DFT results

Formula, Case, Theory, Remark, Result
"hydroxylated wurtzite ZnO(10-10) with 3.0 terminal OH, 3.0 bridging OH and 3.0 H2O per nm²", "Cl atom (in Cl5Si2; bonded to Si; one of 5 alike) of the adsorbed product of the step O-H* + Si2Cl6 → O-Si(SiCl3)Cl2* + HCl (SiCl3 = trichlorosilyl), adsorbed at a surface density of 0.75 × 10¹⁴ per cm²", r2SCAN ΔSCF on r2SCAN+rVV10 geometries, "its lab check passed, but had no case like this; the product may have lower forms", "core-level Cl 2p3/2 binding energy (from the vacuum level of the adsorbate-free surface, calibrated to one measured line) 204.99 eV"
bare Ge(100) slab with p(2×2) dimer buckling, "Cl atom (bonded to Ta; Cl-Ta 2.33 Å; one of 3 alike) of intact adsorbed TaCl5, adsorbed at a surface density of 0.78 × 10¹⁴ per cm²", HSE06 ΔSCF on r2SCAN+rVV10 geometries, "its lab check passed, but had no case like this; less sure, as electrons probably drifted into a level that the hole pulls down", "core-level Cl 2p3/2 binding energy (from the vacuum level of the adsorbate-free surface, calibrated to one measured line) 203.81 eV"
bare amorphous Al2O3, "Cl atom (bonded to Si) of intact adsorbed SiH2Cl2, coverage 0.90 per nm²", PBEsol ΔSCF on r2SCAN+rVV10 geometries, "its lab check passed, but had no case like this; one small patch, and a learned potential made the glass; at best metastable, as a reacted form is lower", "core-level Cl 2p3/2 binding energy (from the vacuum level of the adsorbate-free surface, calibrated to one measured line) 206.35 eV"
clean m-HfO2(001), "Cl atom (bonded to 2 Hf of the surface) of reacted TaCl5 (split into Cl4Ta (on Hf and O) and Cl (on Hf)), adsorbed at a surface density of 0.95 × 10¹⁴ per cm²", PBEsol ΔSCF on r2SCAN+rVV10 geometries, "its lab check passed, but had no case like this; the surface is metastable, as it has a lower form; other products may be lower", "core-level Cl 2p3/2 binding energy (from the vacuum level of the adsorbate-free surface, calibrated to one measured line) 204.35 eV"
"Ir(111), with a quarter layer of O in fcc hollows (2×2)", "Cl atom (bonded to Mo, and to Ir of the surface; Cl-Mo 2.54 Å, Cl-surface Ir 2.41 Å) of intact adsorbed MoOCl4, coverage 0.98 per nm²", RPBE ΔSCF on r2SCAN+rVV10 geometries, "its lab check passed, but had no case like this; at best metastable, as a reacted form is lower", "core-level Cl 2p3/2 binding energy (from the Fermi level, calibrated to one measured line) 198.20 eV"
α-cristobalite SiO2(101) surface with 4.9 single silanol groups per nm², "Cl atom (bonded to Mo; accepting an H bond from O; one of 4 alike) of intact adsorbed MoCl5, adsorbed at a surface density of 0.61 × 10¹⁴ per cm²", r2SCAN ΔSCF on r2SCAN+rVV10 geometries, "its lab check passed, but had no case like this", "core-level Cl 2p3/2 binding energy (from the vacuum level of the adsorbate-free surface, calibrated to one measured line) 204.51 eV"
bare (110) face of InP, "Cl atom (in Cl3Ti; bonded to Ti; one of 3 alike) of the adsorbed product of the step TiCl4 → TiCl3* + Cl*, adsorbed at a surface density of 0.68 × 10¹⁴ per cm²", PBEsol ΔSCF on r2SCAN+rVV10 geometries, "its lab check passed, but had no case like this; the product may have lower forms", "core-level Cl 2p3/2 binding energy (from the vacuum level of the adsorbate-free surface, calibrated to one measured line) 204.36 eV"
pristine Al(111), "Cl atom (bonded to Al of the surface; one of 2 alike) of the adsorbed product of the step SiH2Cl* → SiH2* + Cl* (earlier: SiH2Cl2 dissociates at its bond to Cl), adsorbed at a surface density of 0.91 × 10¹⁴ per cm²", RPBE ΔSCF on r2SCAN+rVV10 geometries, "its lab check passed, but had no case like this; the product may have lower forms", "core-level Cl 2p3/2 binding energy (from the Fermi level, calibrated to one measured line) 198.11 eV"